Simulation summary

Crystal, Space group, System, Method, Remark, Result, experimental value
tetragonal Ba4CuAuBi2, P4/mmm, -, r2SCAN, -, harmonic average of the effective mass of holes over crystal directions 0.159 m0, -
triclinic C28H18P6, P-1, -, LDA, doubtful, harmonic average of the effective mass of holes over crystal directions 0.669 m0, -
orthorhombic BaPbTi2O6, Amm2, -, r2SCAN, -, harmonic average of the effective mass of holes over crystal directions 0.777 m0, -
CsKPdSi2, P3m1, on the lattice of CsRbPdSi2, HSE06, doubtful, harmonic average of the effective mass of holes over crystal directions 0.550 m0, -
CdWN2, P63/mmc, on the lattice of ZnWN2, PBEsol, -, harmonic average of the effective mass of holes over crystal directions 0.781 m0; polycrystalline shear modulus in the Voigt-Reuss-Hill approximation 163.3 GPa; Young's modulus E in the Hill approximation 438.2 GPa; elastic stiffness c11 680.4 GPa; elastic stiffness c12 351.0 GPa, -
rhombohedral La2PbI2, R-3m, "(001) biaxial strain, ε = +1%", r²SCAN+D3(BJ), -, harmonic average of the effective mass of holes over crystal directions 0.659 m0; median photon energy hν for optical transitions 2.111 eV; energy difference ΔE with respect to the unstrained lattice 1.403 meV atom⁻¹; average in-plane stress (tensile positive) 0.555 GPa, -
36H-carborundum, -, [0001]–[11-20] shear strain: +2.25%, GFN1-xTB (tight binding), doubtful: the result may have an error that comes from the set-up or the analysis, harmonic average of the effective mass of holes over crystal directions 1.728 m0, "unstrained SiC (α, hexagonal, P63mc): hole mass = 1 m_e"
ZnAs2Te, R3m, -0.5% biaxial strain in the (0001) plane, v2-sregTM, -, harmonic average of the effective mass of holes over crystal directions 0.241 m0, -
rhombohedral ScSbSeTe2, R3m, -, rVV10, -, harmonic average of the effective mass of holes over crystal directions 0.316 m0; polycrystalline shear modulus in the Voigt-Reuss-Hill approximation 21.80 GPa; Young's modulus E in the Hill approximation 54.80 GPa; elastic stiffness c11 75.49 GPa; elastic stiffness c12 23.50 GPa, -
Sn3Pb5O8, Cm, -, r2SCAN, doubtful, harmonic average of the effective mass of holes over crystal directions 2.632 m0, -
triclinic C9H8BrNO2, P-1, at 6 GPa, r²SCAN+D3(BJ), -, harmonic average of the effective mass of holes over crystal directions 0.795 m0, -
anticotunnite lithia, -, at 8 GPa, PBEsol, -, harmonic average of the effective mass of holes over crystal directions 1.476 m0, -
orthorhombic SrCaTiO4, Cmcm, in the unit cell of SrCaGeO4, HSE06, doubtful, harmonic average of the effective mass of holes over crystal directions 1.328 m0, -
tetragonal CuIn3P2Te2, P-4m2, -, TASK, -, harmonic average of the effective mass of holes over crystal directions 0.231 m0, -
monoclinic TlH2N, P21/m, -, vdW-DF2, -, harmonic average of the effective mass of holes over crystal directions 0.831 m0, -
orthorhombic BeSiN2, Pna21, +1.5% biaxial strain in the (001) plane, PBEsol, -, harmonic average of the effective mass of holes over crystal directions 0.724 m0; energy difference ΔE with respect to the unstrained lattice 6.426 meV atom⁻¹; average in-plane stress (tensile positive) 8.154 GPa, -